HSE06+SOC gives the Hg0.5Zn0.5S0.0625Se0.4375Te0.5–Cd0.4375Mg0.5625Se0.75Te0.25 heterointerface (substrate: ZnTe(001)) a conduction band offset Ec(Cd0.4375Mg0.5625Se0.75Te0.25) − Ec(Hg0.5Zn0.5S0.0625Se0.4375Te0.5) of 0.785 eV, a valence band offset Ev(Hg0.5Zn0.5S0.0625Se0.4375Te0.5) − Ev(Cd0.4375Mg0.5625Se0.75Te0.25) of 0.640 eV, a theoretical bandgap of Hg0.5Zn0.5S0.0625Se0.4375Te0.5 of 0.677 eV and a theoretical bandgap of Cd0.4375Mg0.5625Se0.75Te0.25 of 2.102 eV.
r2SCAN predicts that crystalline ScTiN2 on amorphous HfO2 with 4.5 O/nm² between them (remark: a learned potential made the glass) has a vacuum work function of the separated metal slab of 5.713 eV.
r2SCAN+rVV10 with HSE06 band edges predicts that Re(0001) on BiOCl(001) (matlockite structure) has a Schottky barrier Φn of -0.03 eV.
r2SCAN gives interstitial sodium at the interface of Si0.75Ge0.25 grown on (110)-oriented silicon (1.19×10¹⁴ atoms/cm²) (remark: the alloy is an ordered stand-in) an interfacial segregation energy (Si bulk reference) of -0.15 eV, an interface segregation energy with respect to a bulk-like site in Si0.75Ge0.25 of 0.01 eV and a partitioning energy (bulk Si0.75Ge0.25 minus bulk Si) of -0.16 eV.